First-principles data

Formula, Space group, Functional, Average partial charge on vanadium by Bader partitioning [e], Average partial charge on iridium by Bader partitioning [e], Average partial charge on boron by Bader partitioning [e]
B₂IrV₂, #58, r²SCAN, 1.22, -1.02, -0.72